DFT results

single-layer MoSe2/a-Al0.9Ba0.1O1.45 interface by dielectric-dependent PBE0 (remark: a learned potential made the glass; this method failed its lab check) → calculated insulator gap 7.181 eV
Fe(110) on HfO2(111) (baddeleyite structure) by r²SCAN+rVV10 (remark: this method failed a lab check: a work of adhesion's change between two substrates) → work of separation 1.70 J/m², work of adhesion (at most twice the metal's surface energy) 1.70 J/m², contact angle 114 degrees
NiAl (110) [Pm-3m] on SrBi2Ta2O9 (110) [Cmc21] by r²SCAN+rVV10 → shortest distance across 1.80 Å, interface dipole 1.13 eV
Sr (111) bonded to TaN-terminated Ta2N (10−11) (ε-Fe2N type) by r²SCAN+rVV10 → work of separation 1.81 J/m², work of adhesion (at most twice the metal's surface energy) 0.86 J/m², contact angle 0 degrees, spacing 2.09 Å